Crystal, Symmetry, System, Method, Remark, Result, measured
Pd2Bi, "Cmc21, #36", -, DFT-PBEsol, -, density of electronic states g(E) within roughly 0.4 eV on either side of the Fermi level 0.361 states/eV per atom, -
InCdTiCl6, "P312, #149", "neutral missing Cl atom, cell size N_atoms = 27", MGGAC, -, total magnetization of the cell 4 μ_B; largest on-site spin moment 1.240 μ_B, -
indium antimonide (InSb), "P42/mnm, #136", "(100)-oriented surface, 11.9 Å thick film", DFT (LDA), -, ionization potential 4.8 eV, InSb (F-43m): ionisation energy = 4.8 eV (sum of gap and electron affinity)
Zr3TiSe8, R-3m, -, HSE06+D3, -, calculated band gap 0.6 eV, -
Ge2TiSiO8, "Pmmm, #47", -, AM05, doubtful: it includes the strain energy of another functional's geometry, formation energy from the elements -2.2 eV/atom, -
SrPt3P, "C2/m, #12", "La at the Sr position, sublattice concentration 1/6", MS-B86bl, doubtful: it includes the strain energy of another functional's geometry, energy of substitution -1.5 eV, -
CaCo4In6 (001), "I-42m, #121", 9.5 Å thick film, vdW-DF-C09, doubtful, near-EF spin polarization -36.19 %, -
Ti3Ir4In, "P4/mmm, #123", "neutral missing Ti atom (site 3 of 3), 32-atom supercell, referenced to the pure elements", r²SCAN+SOC, doubtful: it includes the strain energy of another functional's geometry, formation enthalpy 3.3 eV, -
CaPd3Bi, Imma, -, DFT-PBEsol, -, density of electronic states g(E) within roughly 0.4 eV on either side of the Fermi level 0.504 states/eV per atom, -
ScPdAu4 (010), "C2/m, #12", 8.6 Å thick film, HSE12s, doubtful: it includes the strain energy of another functional's geometry, surface energy σ 1.2 J/m2, -
Sc3O, "R-3c, #167", "La at the Sc position, sublattice concentration 1/24", DFT-PBEsol, -, density of electronic states g(E) within roughly 0.4 eV on either side of the Fermi level 1.099 states/eV per atom, -
Sn3S5Se, "P31m, #157", "two-dimensional crystal, 2-layer-thick film", HSE06+D3, doubtful, ionization potential 7.1 eV, -
Ta4Co3IrGe4, R3m, -, DFT-HSE06, doubtful: it includes the strain energy of another functional's geometry, formation energy from the elements -0.1 eV/atom, -
Sc3RhAl3Si2 (10-10), "P-62m, #189", 22.8 Å thick film, vdW-DF3-opt2, -, density of electronic states g(E) within roughly 0.2 eV on either side of the Fermi level 0.385 states/eV per atom, -
ordered In0.25Ga0.75Sb, "R3m, #160", "neutral missing In atom (site 2 of 2), 48-atom supercell, referenced to the pure elements", DFT-PBEsol, doubtful, formation enthalpy 1.4 eV, -
La2InGa, P4/mmm, "Cu substituting for Ga, 1 in 8", DFT-r2SCAN, -, unit-cell parameter a 3.845 Å; c-axis length 7.778 Å; mean distance between the dopant and its 8 nearest neighbours 3.227 Å; volumetric strain based on volume per atom -0.375 %, -